silicon dioxide (space group P4<sub>1</sub>2<sub>1</sub>2), α-cristobalite type, shear plane (010), shear direction [100], other stresses relaxed to zero by r2SCAN (remark: past the first instability in r2SCAN) → stiffness of the softest long-wavelength acoustic wave (at 56% shear strain) -25.2 GPa
molybdenum(IV) sulfide (space group P6<sub>3</sub>/mmc), 2H structure, (0001)[1-100] shear strain applied, other strain components free to relax by r2SCAN+rVV10 → stiffness of the softest long-wavelength acoustic wave (at 4.4% shear strain) 5.0 GPa
hafnium (space group P6<sub>3</sub>/mmc), under uniaxial tension along [10-10], all other stress components relaxed by r2SCAN (remark: past the first instability in r2SCAN) → stiffness of the softest long-wavelength acoustic wave (at 7.5% tensile strain) 28.9 GPa, stiffness of the softest long-wavelength acoustic wave (at 12.5% tensile strain) -24.6 GPa, stiffness of the softest long-wavelength acoustic wave (at 20% tensile strain) -63.8 GPa
zinc(II) selenide (space group F-43m), (111)[1-10] shear loading, all other σ<sub>ij</sub> = 0 by r2SCAN → stiffness of the softest long-wavelength acoustic wave (at 35% shear strain) 3.2 GPa
HfS2 (space group P-3m1), 1T polytype, in tension along [0001], other stresses relaxed by r2SCAN+rVV10 → stiffness of the softest long-wavelength acoustic wave (at 8.8% tensile strain) 1.4 GPa
Sb2Te3 (space group R-3m), tetradymite structure, in shear on (0001) along [1-100], other stresses relaxed by r2SCAN+rVV10 → stiffness of the softest long-wavelength acoustic wave (at 4.4% shear strain) 3.1 GPa